First-principles data

ordered In0.5Ga0.5N (P3m1, #156), -1% strain applied along the [11-20] axis | SevenNet-l3i5 (machine-learned potential) | energy difference ΔE with respect to the unstrained lattice 0.745 meV/atom | axial stress under uniaxial loading (tensile positive) -1.738 GPa
nickel germanide (Ni5Ge3) (C2/c, #15) | PBE | DOS within ~0.4 eV of EF 0.528 states/eV per atom
Zr2NS (P4/mmm, #123) | SevenNet-0 (machine-learned potential) (remark: without LO-TO splitting) | ω_max(Γ) 373 cm-1
titanium platinum iridium silicide (TiPtIr2Si4) (Pm, #6), at 10 gigapascals | PET-OMat-S (machine-learned potential) | average volume per atom 14.4 A^3/atom